Computed values

1. BeCN2 [I-4m2], +2% uniaxial strain along [001]: PET-OMat-S (machine-learned potential) (remark: without LO-TO splitting) maximum zone-center phonon frequency (no LO-TO splitting) 2114 cm-1